Calculated properties

Task: estimate the PBEsol on r²SCAN geometries result for an Co atom inserted into amorphous Zr2Al2O7 (q = +3, midgap Fermi level, mean over the most stable site in each supercell) (remark: not checked against measurements; a learned potential made the glass).
Answer: dissolution energy relative to bulk Co 2.47 eV and solution energy with a gas-phase Co atom as reference -3.35 eV

Task: estimate the LAK ΔSCF on r²SCAN geometries result for a Zn atom (neighbours O at 1.94, 2.02 and 2.03 Å; H at 1.64 Å; nearest metal Zn at 2.62 Å; 1.64 Å from the defect) at an O vacancy with one H 3.9 Å away (charge -1; as H on metal; the missing O was bonded to 1 In and 3 Zn; the metals nearest to the vacant site are In at 1.7 Å, Zn at 1.8 Å, In at 2.4 Å, In at 2.5 Å and Zn at 3.2 Å) in amorphous ternary oxide containing indium and zinc in a mole ratio of 1 to 2 (remark: not checked against measurements; a learned potential made the glass; it may ionize in a larger cell; metals trap two of the electrons, and in HSE06 such forms are almost never as stable as charge +1; includes a lasting rearrangement of the glass; without the cell's charged background, about 0.2 eV higher per unit of positive charge).
Answer: Zn 2p XPS binding energy shift vs. the mean over Zn atoms in the defect-free film 0.37 eV

Task: estimate the LAK on r²SCAN geometries result for an O atom (bonded to 2 In and 1 Ga; 3.94 Å from the defect) at an O vacancy holding one H (charge +1; as H on metal; the missing O was bonded to 4 In; nearest metals In at 2.1 Å, In at 2.1 Å, In at 2.4 Å, In at 2.5 Å and Ga at 3.4 Å) in amorphous ternary oxide containing indium and gallium in a mole ratio of 2 to 1 (remark: such values missed their lab check; a learned potential made the glass).
Answer: ¹⁷O quadrupole coupling constant (C_Q) 4.93 MHz

Q: What does r²SCAN+rVV10 give for the etch step *AlF + HCl(g) → *AlF-Cl + H (on 1 N), where Cl is shared with Al (HCl splitting its H-Cl bond) on (0001) face of AlN with 0.75 F per topmost Al atom (at a site with one Al that starts bonded to F at 1.67, N at 1.91, N at 1.93 and N at 1.93 Å, 1.00 nm² cell) (remark: the polar slab has an unscreened field)?
A: The vibrational zero-point correction to ΔE_ads of the unreacted molecule is 0.09 eV.

Task: estimate the r²SCAN+rVV10 result for SiMe3Cl adsorbed on bare TaC(100) (coverage 0.78 per nm², intact) (remark: at best metastable, as a reacted form is lower in r2SCAN+rVV10).
Answer: q_ads (Bader, net) -0.04 e and work function change upon adsorption -0.77 eV

Q: What does r²SCAN+rVV10 give for a surface Zr atom (bonded to 6 O, and to I of the adsorbate; 1.7 Å below the adsorbate-free surface's top heavy atom) beside reacted HI (split into I (on Zr) and H (on O)) on hydroxylated monoclinic ZrO2(-111), with 4.5 bridging OH per nm² (coverage 0.75 per nm²) (remark: other products may be lower)?
A: The distance from Zr to its nearest bonded O neighbour is 2.07 Å, the Zr-O bond length (max) is 2.25 Å and the r(Zr_surf–I_ads) is 3.06 Å.

Q: What does r²SCAN+rVV10 give for a shorted MIM capacitor with a wurtzite Al0.67Sc0.33N(0001) dielectric and Au(001) electrodes (8-cation-layer monodomain film, zigzag-chain ordering of the minority cation, abrupt interfaces, face-centered cubic gold strained to match) (remark: not checked against measurements)?
A: The out-of-plane polarization Pz of the film's central structure, evaluated at zero field with the nonpolar layered hexagonal phase as the reference is 101.3 μC/cm2, the electric displacement at the centre of the film is 99.6 μC/cm2, the out-of-plane strain εzz in the middle of the film (vs. bulk at the same in-plane lattice constants) is -0.5 % and the mean bulk cation–anion polar displacement along the out-of-plane direction is 0.50 Å.

Q: What does rev-vdW-DF2 give for the band of the bend of CH bonded to two C and Ru (mixed with the C-C stretch of CH bonded to two C and Ru; the 4th highest in wavenumber of 7 such; 2 modes per cell) at the reacting site after the step Ru(chd)(CO)3 → Ru(chd)(CO)2* + CO (chd = 1,3-cyclohexadiene) on hydroxyl-covered (0001) face of alpha-Al2O3 with 15.3 bridged OH groups/nm² (cell area 1.4 nm²) (remark: not checked against measurements; the product may have lower forms)?
A: The integrated IR absorption intensity per cell, polarised along the surface normal is 2.0 km/mol.

Task: estimate the rev-vdW-DF2 result for an ordered monolayer of the phosphonic acid C11H25O4P (R-PO(OH)2 → RPO3H* + H*, R = 11-hydroxyundecyl, H* on a surface anion) on bare rutile TiO2(110) (5.23 molecules per nm², 2 per cell) (remark: not checked against measurements; sensitive to the slab's thickness; not every molecule is bonded to the surface; protons moved, so the layer isn't quite the equation's product).
Answer: average reaction energy per adsorbate (uncoated surface and gas as reference, negative = favourable) -2.85 eV and grafting energy per unit area from the vapour onto the ungrafted surface (negative = favourable) -14.9 eV/nm²

Task: estimate the DD-RSH-CAM result for a P dopant on an O site in cubic strontium titanium trioxide (remark: this charge state isn't settled).
Answer: d_min(P–O), q = +7 1.52 Å and Δr(P) from the lattice site, q = +7 1.05 Å

Task: estimate the G0W0@ωB97X-D3(BJ)//ωB97X-D3(BJ) result for gaseous Pt(CO)3(CNMe) (name: tricarbonyl(methyl isocyanide)platinum) (remark: not checked against measurements).
Answer: negative of the energy of occupied level 7 relative to vacuum, counted from the highest, degenerate levels grouped 16.4 eV, negative of the energy of occupied level 8 relative to vacuum, counted from the highest, degenerate levels grouped 16.9 eV, negative of the energy of occupied level 9 relative to vacuum, counted from the highest, degenerate levels grouped 18.6 eV, negative of the energy of occupied level 10 relative to vacuum, counted from the highest, degenerate levels grouped 18.9 eV, negative of the energy of occupied level 11 relative to vacuum, counted from the highest, degenerate levels grouped 19.0 eV and negative of the energy of occupied level 12 relative to vacuum, counted from the highest, degenerate levels grouped 25.4 eV

Task: estimate the PBEsol on HSE06 geometries result for the Ti–Zr complex (Ti_Hf–Zr_Hf) in m-hafnium(IV) oxide (charge -1, spin 1/2, about C1 symmetry, nucleus: Hf with 7 O at 2.04 to 2.29 Å, 3.22 Å from the atom with the most spin).
Answer: spin-up minus spin-down electron count in the atom's Voronoi cell 0.002 electrons